{"compound": "cubic CaCu3Fe2Sb2O12", "space_group": "Pn-3", "method": "r²SCAN+U", "volume [Å³ per atom]": 10.6}